Calculated properties

When monoclinic (P21/c) ZrO2 with Al on 12.5% of the cation sites and Mo on 6.25% of the cation sites (stress-free, one quasi-random Zr26Al4Mo2O64 cell) is calculated with HSE06 (remark: not checked against measurements; the monoclinic phase is strongly distorted), the smallest pseudocubic lattice constant is 5.088 angstrom, the intermediate edge length of the pseudocubic cell is 5.096 angstrom and the largest of the three pseudocubic cell lengths is 5.363 angstrom.
We ran CCSD(T)//ωB97X-D3(BJ) on the gas-phase dissociative ionization e⁻ + TiCl(OMe)2 → TiCl(OMe) + OCH3⁺ (rearranged) + 2 e⁻ (remark: not checked against measurements) and found that its thermochemical reaction threshold ΔE(0 K) is 11.97 eV.
We ran ωB97M-V/C-PCM//B3LYP-D4 on the aqueous oxidation of the Si-H bond of Si(NH2)3-H (a cluster model of hydrogen-rich nitride or polysilazane) by H2O2 (3 further explicit waters, etchant at 1 mol/L, multistep oxidation) (remark: this method missed its lab check; probably overstates the barrier, as another protonated group would leave first) and found that its overall free-energy barrier ΔG‡ (25 °C, largest climb from the reactants or any earlier minimum) is 71.8 kJ mol⁻¹ and its log₁₀(k_TST/s⁻¹) per bond (25 °C, [etchant] = 1 M) is 0.2.
When amorphous SnO2 is calculated with HSE06 (remark: a learned potential made the glass; not checked against measurements), the share of the highest filled state on Sn is 3 % and the share of the highest filled state on O is 97 %.
When Ga at the C position in 4H-carborundum (4H polytype, hexagonal carbon site, q = +1, 2 unpaired spins) is calculated with r2SCAN, the on-site spring constant k_min of gallium in the most compliant direction is 14.9 eV/Å², the intermediate principal on-site spring constant k_mid of gallium is 14.9 eV/Å² and the on-site spring constant k_max of gallium in the direction of greatest stiffness is 24.0 eV/Å².
When a Si vacancy in Mo5Si3 (pentamolybdenum trisilicide) (space group I4/mcm) (Si site with multiplicity 4 and Wyckoff letter a) is calculated with r2SCAN, the relaxation volume in a 192-site supercell is -5.5 Å^3 and the shortest vacancy–Si distance is 2.33 angstrom.
When adsorbed Si2Cl6 on the silicon-terminated (210) surface of TiSi (indexed with b < c < a) is calculated with rev-vdW-DF2 (remark: this method missed its lab check on binding energies), the Gibbs free energy change on adsorption (harmonic) at 200 °C and 10 Pa is 0.35 eV, the Gibbs free energy change on adsorption (harmonic) at 300 °C and 10 Pa is 0.62 eV and the Gibbs free energy change on adsorption (harmonic) at 400 °C and 10 Pa is 0.88 eV.
When the reaction MoCp2H2 → C10H11Mo* + H* (by C-H scission; MoCp2H2 = bis(cyclopentadienyl)dihydridomolybdenum) at a full inhibitor layer of acetylacetone (enol) (bound by Hacac → C5H7O2* + ½ H2; 3.3 per nm²) on Mo (110), bare (1.54 nm² surface unit cell) is calculated with rev-vdW-DF2//r²SCAN+rVV10 (remark: not checked against measurements; a higher saddle may lie on the way), the energy of the transition state with respect to the separated reactants is 3.31 eV, the barrier height measured from the adsorbed state is 3.84 eV and the ΔE_TS = E_TS(with inhibitor) − E_TS(without inhibitor), best site on each surface is 6.07 eV.
When the aqueous equilibrium [Ti(H2O)7]⁴⁺ + Cl⁻ ⇌ [TiCl(H2O)5]³⁺ + 2 H2O is calculated with ωB97M-V/C-PCM//B3LYP-D4 with no outer waters (remark: the same calculation in ωB97M-V/SMD missed its lab check), the log10 of the stability constant at 25 °C is 22.7.
When nitrogen vacancy near the Si4O5N2/Si(001) interface (z = 1.9 Å into a-Si4O5N2 (z = 0 at interface 2), bonding neighbors: 3 Si) is calculated with r2SCAN (remark: one site in one model; one charge is only metastable; a lower state of another sort isn't counted; the same calculation in HSE06 missed its lab check), the Fermi energy relative to the Si VBM at which charge states 0 and -1 are equally stable is 1.15 eV.
We ran LC-ωPBE-D3(BJ)/SMD//B3LYP-D4 on aqueous acidic Si–N hydrolysis in a silicon nitride cluster model (ring Si(NH2)2NH(SiH2NH)2, site Si(NH2)2-NH, acid H3O⁺) (3 added explicit waters, c(etchant) = 1 mol/L, along the associative path) (remark: this method missed its lab check) and found that its ΔG of the reactant complex vs. separated reactants (25 °C) is -24.3 kJ mol⁻¹, its ΔG‡(TS1) vs. separated reactants (Si–O formation, 25 °C) is 5.8 kJ mol⁻¹, its relative Gibbs energy of intermediate 1 (adduct, 25 °C, separated reactants = 0) is -11.9 kJ mol⁻¹, its G(TS2, 2 H transfers) − G(separated reactants) at 25 °C is 9.6 kJ mol⁻¹, its ΔG of the second intermediate vs. separated reactants (adduct, 25 °C) is -17.1 kJ mol⁻¹ and its relative free energy of TS3 (2 H transfers, 25 °C, isolated reactants = 0) is 6.2 kJ mol⁻¹.
When Zr on Al's site next to interstitial H in α-Al2O3 (space group R-3c) (charge 0, atom: O with 3 Al at 1.85 to 1.95 Å and 1 Zr at 2.02 Å, 2.0 Å from the defect) is calculated with PBEsol ΔSCF on r²SCAN geometries (remark: such values missed their lab check), the ΔE_B(O 1s) relative to the perfect crystal is -0.04 eV.
When an In atom (neighbours O at 2.06, 2.11, 2.12, 2.13 and 2.13 Å; nearest metal In at 3.19 Å; 3.07 Å from the defect) at interstitial H (charge 0; as H on metal; nearest metals Zn at 1.7 Å, In at 2.2 Å, Zn at 2.5 Å, Ga at 2.8 Å and In at 3.1 Å) in low-density amorphous InGaZnO4 (5.24 g/cm³) is calculated with r2SCAN (remark: a learned potential made the glass; the structure isn't a minimum in HSE06; this form is never the stable one in HSE06), the N_s↑ − N_s↓ in the atom's PAW sphere is -0.001 electrons, the p-orbital spin population in the atom's PAW sphere is -0.002 electrons and the local d spin magnetization in the PAW sphere is 0.001 electrons.
We ran r²SCAN+rVV10//rev-vdW-DF2 on Al(C2H5)Cp adsorbed on Al-terminated RuAl(100) (remark: the same calculation in rev-vdW-DF2 missed its lab check) and found that its E_form (ref. Al(s), CH4(g), H2(g)) is 7.07 eV.
When an N dangling bond (backed by two Si) near the interface of Si3N4 on the polar faces of GaN (2.4 Å into the amorphous Si3N4 from interface 2, the N face, (000-1), of GaN against Si3N4, total charge +1, reaction: N-H + H on an anion → bare N + H2) is calculated with HSE06 (remark: one path at one site in one model; not checked against measurements), the initial-state energy relative to an isolated neutral dangling bond, gas-phase H2 and a hole at the valence-band maximum of GaN is -3.58 eV and the energy of the transition state measured from the separated neutral dangling bond, H2 gas molecule and hole at the top of the GaN valence band is -0.42 eV.
We ran PBEsol + Boltzmann transport with a constant mean free path on TiRhSi (space group Pnma) (r2SCAN structure, axes b < a < c) (remark: the same calculation in r2SCAN missed its lab check; a component's sign depends on the scattering that is assumed) and found that its ordinary R_H (B ∥ a, B → 0, 295 K) is -0.379 ×10⁻¹⁰ m³/C, its ordinary R_H (B ∥ b, B → 0, 295 K) is 2.28 ×10⁻¹⁰ m³/C, its R_H (ordinary, B → 0, B ∥ c, T = 295 K, negative if electron-like) is 0.551 ×10⁻¹⁰ m³/C and its orientation-averaged normal Hall coefficient at 295 K (low field, negative for n-type conduction) is 0.819 ×10⁻¹⁰ m³/C.
When the reaction Zr(acac)2* + 2 F* → Zr vacancy + ZrF2(acac)2(g) at a top Zr atom (originally bonded to already come out onto the surface, 6.4 Å from its site, and has 6 F) on fluorinated (-111)-oriented slab of monoclinic ZrO2 with 18.0 × 10¹⁴ fluorine atoms per cm² (rebuilt surface, 1.33 nm² simulation cell) is calculated with HSE06-D3(BJ)//r²SCAN+rVV10 (remark: not checked against measurements; crowded by its periodic images; includes a rearrangement of the surface; the surface has many rebuilt forms, and lower ones may exist; the surface is metastable, as it has a lower form), the energy change on desorption of the etch product is 3.79 eV.
We ran r2SCAN on H_i in a-In-Ga-Zn-O (In:Ga:Zn = 3:1:2) (-1 charge state, OH with O bonded to Zn (2.05 Å) and In×2 (2.39/2.64 Å), d(H···O) = 1.9 Å to the next O) (remark: a learned potential made the glass; this method's wavenumbers just missed their lab check) and found that its ω(O-H), harmonic stretch is 3478 cm-1, its length of the O–H bond is 0.977 angstrom and its q_Bader(H) is 0.55 e.
We ran ωB97M-V//ωB97X-D3(BJ) on the gas-phase dissociative ionization e⁻ + SeCl(NH2) → SeCl + NH2⁺ + 2 e⁻ (remark: not checked against measurements) and found that its thermochemical reaction threshold ΔE(0 K) is 13.69 eV.
We ran rev-vdW-DF2 on r²SCAN+rVV10 geometries on the reaction Si-CH3 + HCl → Si-Cl + CH4 of one molecule with one Si-CH3 bond in amorphous Si36N22C28H54 (SiCN:H, [H] = 39 at.%) (at one 1.87 Å bond picked for a low transition state and for a low product, with the attacked Si bonded to 2 N and 2 C, and the leaving C to 3 H and 1 Si at angles of 110°, 111° and 113° to the bond) (remark: the same calculation in r2SCAN+rVV10 missed its lab check on reaction energies; the glass is a bond-switching model) and found that its net reaction energy (zero at infinitely separated molecule and glass, byproduct evolved as free gas, exothermic negative) is -1.27 eV.
We ran rev-vdW-DF2 with spin-orbit coupling on parallel-stacked 4-layer WSe2 with an AbA BcB AbA BcB sequence (stacking listed bottom to top, anions in uppercase, symmetric dual-gate doping, electronic temperature 300 K, fixed atomic positions, step = top minus bottom vacuum potential, both extrapolated to the midplane between the outermost atoms) (remark: the same calculation in r2SCAN+rVV10 missed its lab check) and found that its potential step at an electron density of 3×10¹³ cm⁻² is -32.0 mV.
We ran r²SCAN+rVV10 on AlMe3 adsorbed on bare TiN(111), ending in Ti (adsorbed without dissociation, 1.08/nm²) (remark: the program warned about an electronic state; the slab's magnetism is unchecked; the slab's magnetism is probably much exaggerated; at best metastable, as a reacted form is lower in r2SCAN+rVV10) and found that its shortest bond from adsorbate Al to surface Ti is 2.69 angstrom, its shortest bond from adsorbate C to surface Ti is 2.37 angstrom, its shortest bond from adsorbate H to surface Ti is 2.01 angstrom, its largest change in aluminum-carbon bond length on adsorption is 0.175 angstrom and its largest change in carbon-hydrogen bond length on adsorption is 0.141 angstrom.
We ran r²SCAN-D4//ωB97X-D3(BJ) on the gas-phase dissociative ionization e⁻ + GaCl(OEt) → Ga(OEt)⁺ + Cl + 2 e⁻ (remark: not checked against measurements) and found that its thermochemical reaction threshold ΔE(0 K) is 11.17 eV.
When the gas-phase reaction SiHMe(OEt)2 + HF → SiHMeF(OEt) + EtOH is calculated with transition-state theory on ωB97M(2)//PBE0-D3(BJ) (remark: not checked against measurements; the barrier from the reactants' complex may be much higher), the log10(k_obs/s⁻¹) under pseudo-first-order conditions, 100 Pa co-reactant, 200 °C is -3.6, the log10(k_obs/s⁻¹) under pseudo-first-order conditions, 100 Pa co-reactant, 300 °C is -2.6 and the log10(k_obs/s⁻¹) under pseudo-first-order conditions, 100 Pa co-reactant, 400 °C is -1.9.
We ran LDA on r²SCAN+rVV10 geometries on a free-standing (011) film of 8 cation layers cut from polar orthorhombic (Pca21) ZrO2 (polar axis c, with 1 × (3 O replaced by 2 N) on each face per 38 Å² cell) (remark: not checked against measurements; includes the effect of the field from its faces' net charge; it may have no barrier to the lower form; rough, as the bare film leaves this phase; only metastable) and found that its ΔE_rxn for the bare film reacting with NH3 to release H2O, per 3 O exchanged for 2 N (negative = exothermic) is 5.130 eV.
We ran PBEsol (partly with r²SCAN force constants) + T-matrix and Boltzmann transport on O at an interstitial site in AlN (aluminium nitride) (spin-1/2 defect with q = +1, phonon-electron scattering omitted, mean over crystal directions) (remark: the same calculation in r2SCAN missed its lab check on dopants that give free carriers; the defect's scattering is probably a little low; leaves out scattering by the defect's spin or reorientation) and found that its critical defect density n_c for a 10% loss of lattice thermal conductivity (LTC) at room temperature is 6.3e+18 cm^-3 and its critical defect density n_c for a 50% loss of lattice thermal conductivity (LTC) at room temperature is 1e+20 cm^-3.
We ran rev-vdW-DF2//r²SCAN+rVV10 on the reaction SiH3(NiPr2) → SiH2(NiPr2)* + H* (SiH3(NiPr2) = (diisopropylamino)silane) at a full inhibitor layer of (dimethylamino)trimethylsilane (bound by SiMe3(NMe2) → SiC5H14N* + ½ H2; 2.0 per nm²) on W (110), bare (1.48 nm² surface unit cell) (remark: not checked against measurements; other bonds change too; the inhibitors move aside, over an unknown barrier) and found that its energy of the adsorbed products relative to the separated reactants is -2.33 eV.
We ran PBEsol on r²SCAN geometries on Ru_Zr substitutional defect in amorphous Ni50Zr50 (mean of the per-site values) (remark: the same calculation in r2SCAN missed its lab check; a learned potential made the glass; only 1 site gave a value; sites were chosen for an easy hop of the host's atom) and found that its Q − Q_self for the vacancy hop, with Zr as the self-diffusing atom (barrier difference less binding) is 0.91 eV.
When a two-atom system of uncharged Ne and As in free space (lowest-lying state found, classical elastic scattering, repulsive part of the interaction, vs. relative kinetic energy) is calculated with scalar-relativistic CCSD(T) (remark: not checked against measurements), the momentum transfer cross-section σ_mt at a collision energy of 100 eV is 2.74 Å², the momentum transfer cross-section σ_mt at a collision energy of 300 eV is 1.65 Å², the momentum transfer cross-section σ_mt at a collision energy of 1000 eV is 0.788 Å² and the momentum transfer cross-section σ_mt at a collision energy of 3000 eV is 0.357 Å².
When a free-standing (100) film of 6 cation layers cut from polar orthorhombic (Pca21) ZrO2 (polar axis c, 1×2 cell, bare, doped with 1 Ti for Zr per 51 Å² cell, dopants in the outermost cation layer) is calculated with r²SCAN+rVV10 (remark: not checked against measurements), the dopant formation energy with rutile TiO2 as source and monoclinic ZrO2 as sink is -0.543 eV per Ti and the change in E_vac(dopant side) − E_vac(far side) due to doping is 0.85 eV.
When the dissociation of adsorbed ZnCl2 into adsorbed ZnCl and Cl on Rh(111) is calculated with harmonic transition-state theory on optB88-vdW//rev-vdW-DF2 (remark: the same calculation in rev-vdW-DF2 missed its lab check on barriers), the log10(k_1/s⁻¹), forward step, T = 200 °C is 10.9, the log10(k_1/s⁻¹), forward step, T = 300 °C is 11.2, the log10(k_1/s⁻¹), forward step, T = 400 °C is 11.4, the log10(k_rev/s⁻¹) at 300 °C, per site at unit coverages is 8.6 and the common logarithm of the reaction probability per molecule striking the surface from the gas at 300 °C is 0.0.
We ran r²SCAN+rVV10 on the reaction O-H* + SiMe3(NEt2) → O-SiMe3* + HNEt2 (first ligand exchange) on amorphous SiO2 with 4.1 OH/nm² (surface cell area 1.45 nm²) (remark: one patch of a glass that a learned potential made; the reference surface relaxed to a lower form; the saddle covers only a later part of the step) and found that its Bader charge on the reacting O atom in the transition state is -1.64 e, its Bader charge on the reacting H atom in the transition state is 0.39 e, its Bader charge on the reacting Si atom in the transition state is 2.99 e and its Bader charge on the reacting N atom in the transition state is -1.16 e.